formula	space group	method	remark	net moment [μB per atom]
LaSbSiO6	P-6c2	HSEsol	-	0.00
InSn2As2	R-3m	vdW-DF3-opt2	-	0.00
β-NaFeO2-type cadmium germanium nitride	-	r2SCAN	-	0.00
ThRu3B	Pm-3m	r2SCAN	-	0.00
LaYSb2Se6	Pmn21	r2SCAN	-	0.00
Sc2SbAs	R-3m	r2SCAN+rVV10	-	0.00
Cs2NiO2	I4/mmm	r2SCAN+U	-	0.00
Ti6Fe6H	P4/mmm	r2SCAN	-	0.28
AgAuGaAlTe4	I-4	r2SCAN	-	0.00
Sc5Ta2B12	Immm	r2SCAN	the magnetic order is undecided	0.00
Ga2Se5	I4/m	HSEsol	-	0.00
Fe4B6O13	Cm	r2SCAN+U	the magnetic order is undecided	0.00
cobalt(III) oxyhydroxide	R3m	r2SCAN	-	0.00
Ca2LaTi3N6	Pmmn	r2SCAN	-	0.00
SrTiPd2Bi2	I-42d	r2SCAN	-	0.00
MgCo2B2	I4/mmm	r2SCAN	-	0.00
HfZrCu	Fmmm	r2SCAN	the magnetic order is undecided	0.05
LaRhC2	P41	r2SCAN+rVV10	-	0.00
TmZr2	P6/mmm	r2SCAN	4f moments left out	0.00
TiTaMo	C2/m	r2SCAN	-	0.00
TlCu2VTe4	Cc	r2SCAN+rVV10	-	0.00
Ba4CaTiNb2O12	Fd-3m	r2SCAN	-	0.00
CaMnPH	P4/nmm	r2SCAN	-	0.00
TiTc2Te	Fm-3m	r2SCAN	-	0.00